Computed values

Task: estimate the DFT (r2SCAN) result for Cu2TeY5 (I4/mcm, no. 140).
Answer: V/N 25 Å3/atom

Q: What does DFT (r2SCAN) give for Al5V2 (P4/mbm, no. 127)?
A: The V/N is 16 Å3/atom.

Task: estimate the DFT (r2SCAN) result for GaGe4La2Zn3 (P-4m2, no. 115).
Answer: V/N 20 Å3/atom

Task: estimate the DFT (r2SCAN) result for Ce4CuOS6 (P6_3mc, no. 186).
Answer: V/N 21 Å3/atom

Task: estimate the DFT (r2SCAN) result for Cs2TcO4 (Pnma).
Answer: V/N 23 Å3/atom

Q: What does r²SCAN+U give for Co2O6ScSn (R3, no. 146)?
A: The V/N is 11 Å3/atom.

Task: estimate the r²SCAN+rVV10 result for C10H12O4 (P2_1, no. 4).
Answer: V/N 8 Å3/atom

Q: What does r²SCAN+rVV10 give for As2La6P3Sb (C2/m, no. 12)?
A: The V/N is 29 Å3/atom.